DFT (PBEsol) run on Ta2NbC3 (Immm), -3.6% [100] uniaxial strain finished: a = 3.030 Å, lattice constant b = 4.464 Å, c-axis length = 9.570 Å, calculated density = 12.59 g/cc, mean nearest-neighbour (NN) spacing = 2.196 Å, minimum first-shell distance around Ta = 2.191 Å
DFT (PBEsol) run on ordered SrZr0.5Ti0.5O3 (P4/mmm) finished: a = 5.655 Å, c-axis length = 4.035 Å, calculated density = 5.281 g/cc, mean nearest-neighbour (NN) spacing = 2.138 Å, minimum nearest-neighbour distance for Ti = 1.935 Å
DFT (PBEsol) run on ordered Ga0.5Al0.5N (P3m1), +1% isotropic strain within the (0001) plane finished: a = 3.179 Å, c-axis length = 10.13 Å, calculated density = 4.670 g/cc, mean nearest-neighbour (NN) spacing = 1.919 Å, minimum first-shell distance around Ga = 1.941 Å, maximum first-shell Ga–neighbour separation r_max = 1.967 Å
DFT (PBEsol) run on In3Ga2AlN6 (P3m1) finished: a = 3.339 Å, c-axis length = 16.40 Å, calculated density = 6.238 g/cc, mean nearest-neighbour (NN) spacing = 2.003 Å